With PBE+D3(BJ), we obtain for tetragonal CaSe₂ (I4/mmm, tetragonal) (under uniaxial strain of +3% in the [001] direction) a ⟨ε_⊥⟩ of 0.022 %.

With GGA-PBEsol, we obtain for CaCd2P2 (P-3m1) (-1.6% uniaxial strain along [11-20]) a ⟨ε_⊥⟩ of 0.438 %.

With PBE+D3(BJ), we obtain for trigonal In₂AlGaSSe₃ (P3m1, trigonal) (under uniaxial strain of +0.8% in the [11̄00] direction) a ⟨ε_⊥⟩ of -0.189 %.

Calculations on hexagonal NbMoPt₆ (P6̄m2, hexagonal) (under uniaxial strain of +1% in the [0001] direction) with r²SCAN yield a ⟨ε_⊥⟩ of -0.276 %.